Simulation summary

1. RuNiAl4 [R-3m], on the lattice of RuNiSi4: SCAN density of states within about 0.2 eV of the Fermi energy 0.490 states/eV per atom
2. GaAlN<sub>2</sub> [C2/m]: r²SCAN static dielectric constant ε<sub>0</sub> 29
3. TaNb<sub>5</sub>N<sub>6</sub> [Cm]: PET-OMAD-S (machine-learned potential) bulk modulus B 297 GPa
4. YBi2 [Cmce]: SevenNet-0 (machine-learned potential) polycrystalline shear modulus in the Voigt-Reuss-Hill approximation 12.90 GPa, modulus of elasticity (Hill average) 35.84 GPa, highest Γ-point phonon frequency of the simulation cell 97.15 cm⁻¹, isotropic Poisson ratio (VRH) 0.390, v<sub>L</sub> (polycrystal) 2.794 km/s, transverse elastic wave velocity in the polycrystal 1.188 km/s
5. Ge<sub>3</sub>Si [P-6m2], uniaxial [0001] strain of -3%: GFN1-xTB (tight binding) (remark: without LO-TO splitting) ω<sub>max</sub>(Γ) 332 cm⁻¹
6. BaNCTeCl [P21/m], +2.4% biaxial strain in the (100) plane: PET-OMat-S (machine-learned potential) strain energy per atom 2.048 meV atom⁻¹, direction-averaged in-plane stress σ<sub>ip</sub> (positive for tension) 0.494 GPa
7. Fe<sub>3</sub>PtSeTe<sub>3</sub> [P3m1]: revTPSS net magnetization 0.6 Bohr magnetons per atom
8. CdZnO<sub>2</sub> [P3m1]: PBE+D4 elastic modulus C<sub>44</sub> 16.11 GPa, isotropic Poisson ratio (VRH) 0.403, v<sub>L</sub> (polycrystal) 4.755 km/s, transverse elastic wave velocity in the polycrystal 1.921 km/s, Θ<sub>D</sub> (elastic) 266.8 K
9. 2H-CuAlO<sub>2</sub>, (0001) in-plane biaxial strain of +2%: rigid-ion Morse (force field) strain energy per atom 9.058 meV atom⁻¹, direction-averaged in-plane stress σ<sub>ip</sub> (positive for tension) 7.074 GPa
10. Ga4Al2P5Sb [Cm], -1.6% biaxial strain in the (010) plane: GFN1-xTB (tight binding) strain energy per atom 5.123 meV atom⁻¹, direction-averaged in-plane stress σ<sub>ip</sub> (positive for tension) -2.271 GPa
11. Lu4AlNbO10 [Cc]: SevenNet-0+D3(BJ) (machine-learned potential) E<sub>form</sub> -3.4 eV atom⁻¹
12. AlB<sub>2</sub>N<sub>3</sub> [Cmcm]: rev-vdW-DF2 (remark: doubtful) m<sub>h</sub>* (harmonic average over directions) 1.090 m_e